Computed values

| Crystal | Space group | Theory | Bulk modulus K [GPa] | experimental value |
|---|---|---|---|---|
| Ni31Si12 | P321 | PBE+D3 | 219 | - |
| FeSiO3 | Pbca | revPBE | 87 | bulk modulus = 101 GPa (ferrosilite (orthorhombic pyroxene), single crystal, 298 K, adiabatic) |
| B2 YMg | - | B3LYP | 43 | bulk modulus = 42 GPa (Voigt average from measured stiffnesses) |
| B2 cesium iodide | - | AM05 | 10 | bulk modulus = 12.9 GPa (CsCl structure, 298 K, from single-crystal elastic constants) |